Simulation summary

Na2LiCuTe2 (space group Ibam)
functional: DFT-r2SCAN
volume: 23.5 Å³ per atom